a Pca2_1 Hf₀.₅Zr₀.₅O₂ (010) slab in vacuum (6 cation layers) (polar axis c, Hf and Zr in alternate planes, 2×1 cell, bare, doped with 1 Ti for Hf per 53 Å² cell, dopants in the middle layers) was studied in PBEsol on r²SCAN+rVV10 geometries (remark: not checked against measurements), where its solution energy (taking up rutile TiO2 and giving off monoclinic HfO2) equals 0.061 eV per Ti and its magnitude of the change on doping in the vacuum-level step equals 0.20 eV.